DFT results

When a shorted capacitor of polar (Pca21) Hf0.5Zr0.5O2 (001) between Ti-ended TiN(111) electrodes (8 cation planes thick, ordered alloy, rock-salt TiN strained to fit the film, abrupt single-domain model, polarization counted from cubic fluorite, with Ta in place of all the outermost cations and 1/2 O added for each outermost cation at its top interface, polarized toward the top interface) is calculated with PBEsol on r2SCAN+rVV10 geometries (remark: the same calculation in HSE06 missed its lab check), the electron SBH at the interface on the tail side of the polarization vector is 0.76 eV, the electron barrier Φe at the interface with positive bound polarization charge is 0.98 eV, the EF − EV at the interface that the polarisation points away from is 3.29 eV and the p-type Schottky barrier with polarisation pointing towards the interface is 3.07 eV.
When an orthorhombic (Pca2_1) ZrO2(001) ferroelectric capacitor with Mo-terminated MoN(0001) electrodes at zero bias (8 cation layers thick, NiAs-type MoN strained to match the film, abrupt interfaces, single domain, polarization referenced to cubic fluorite) is calculated with PBEsol in Quantum ESPRESSO on r2SCAN+rVV10 geometries (remark: the same calculation in HSE06 missed its lab check; the electrode is strained by up to 7.6%), the electron SBH at the interface on the tail side of the polarization vector is 0.88 eV, the electron barrier Φe at the interface with positive bound polarization charge is 1.76 eV, the EF − EV at the interface that the polarisation points away from is 2.97 eV and the p-type Schottky barrier with polarisation pointing towards the interface is 2.09 eV.